ordered Sc$_{0.5}$In$_{0.5}$N (P1) was studied in r2SCAN, where its unit-cell edge length a equals 3.555 Å, its b equals 5.507 Å and its cell length c equals 9.372 Å.
Ga$_2$Al$_2$N$_2$PSb (Amm2) was studied in r2SCAN, where its unit-cell edge length a equals 3.532 Å, its b equals 7.213 Å, its cell length c equals 10.44 Å, its density ρ equals 4.674 g/cm³, its average nearest-neighbor distance equals 2.098 Å and its mean bond length at the Ga site for 2-fold coordination equals 2.062 Å.
Ag3As2O8 (P-1) was studied in r2SCAN, where its unit-cell edge length a equals 4.998 Å, its b equals 5.949 Å and its cell length c equals 6.820 Å.
Within r2SCAN, a zinc substitutional on scandium in AlB2-type ScB$_2$ (1 in every 8 substituted) is found to have a unit-cell edge length a of 3.122 Å, a cell length c of 3.526 Å, a mean distance between the dopant and its 12 nearest neighbours of 2.541 Å and a lattice volume change on a per-atom basis of -1.313 %.
Within r2SCAN, a gold substitutional on cobalt in Heusler GaCo$_2$Fe (1 in every 16 substituted) is found to have a unit-cell edge length a of 5.726 Å, a mean distance between the dopant and its 8 nearest neighbours of 2.586 Å and a lattice volume change on a per-atom basis of 2.936 %.
Within HSE06, TiSrF$_6$ (Fm$\bar{3}$m) is found to have a unit-cell edge length a of 8.575 Å, a density ρ of 2.628 g/cm³, an average nearest-neighbor distance of 1.935 Å and a shortest interatomic distance of 1.866 Å.
A bromine substitutional on oxygen (6-fold site) in HfSr$_6$O$_8$ (Fm$\bar{3}$m) (6.25% Br-doped) was studied in PBEsol, where its unit-cell edge length a equals 10.23 Å, its mean distance between the dopant and its 6 nearest neighbours equals 2.759 Å and its lattice volume change on a per-atom basis equals 5.048 %.
Within r2SCAN, KNaS (P4/nmm) is found to have a unit-cell edge length a of 4.571 Å and a cell length c of 7.400 Å.